DFT results

Within vdW-DF-cx, GeBiSbTe4 (R3m, #160) (remark: doubtful: the gap is so narrow that the bands may be inverted) is found to have an electron band mass of 0.14 m_0.
HfZrGeSiO8 (Pm, #6) was studied in DFT (PBEsol), where its electron band mass equals 0.51 m_0.